DFT results

## LaZnGe (P-6m2)
DFT-r2SCAN results
electrons per atom (filled shells, Ge 4s): 1.5
band centre from the Fermi level (filled shells, Ge 4s): -8.65 eV
electrons per atom (filled shells, Ge 4p): 3.5
band centre from the Fermi level (filled shells, Ge 4p): -2.32 eV

## LaAuIn6 intermetallic (P4/mmm)
DFT-r2SCAN results
states at the Fermi level: 0.26 per eV per atom

## Cs6VAs4 (P63mc)
r2SCAN+rVV10 results
mean Bader basin volume (Cs): 40.7 Å³
mean Bader basin volume (V): 12.3 Å³
mean Bader basin volume (As): 44.0 Å³

## GeSiSe3 (P-31m)
r2SCAN+rVV10 results
states at the Fermi level per eV per atom of its element (Ge 4s): 0.50
states at the Fermi level per eV per atom of its element (Ge 4p): 0.054
states at the Fermi level per eV per atom of its element (Si 3p): 0.061
states at the Fermi level per eV per atom of its element (Se 4p): 0.52